We ran r2SCAN+rVV10 on the PtCaSb(101) surface [Pnma, #62] and found that its vacuum work function is 3.18 eV.
We ran r²SCAN on the Ca₂As(103) surface [I4/mmm, #139] and found that its vacuum work function is 2.47 eV.
When the CuLiGe(0001) surface [P6̄m2, #187] is calculated with r²SCAN, the vacuum work function is 3.23 eV.
We ran r²SCAN on the (11-1) surface of PtIn [C2/m] and found that its vacuum work function is 4.34 eV.
We ran r²SCAN on the (130) surface of Ti4N [Cmmm] and found that its vacuum work function is 3.83 eV.
When the FeMn₂Si(110) surface [F4̄3m, #216] is calculated with r²SCAN, the vacuum work function is 4.74 eV.
When the (113) surface of MnNi2 [P4/mmm] is calculated with r²SCAN, the vacuum work function is 4.67 eV.
We ran r²SCAN on the (10-14) surface of Ta2Cr2C3 [R-3m] and found that its vacuum work function is 3.76 eV.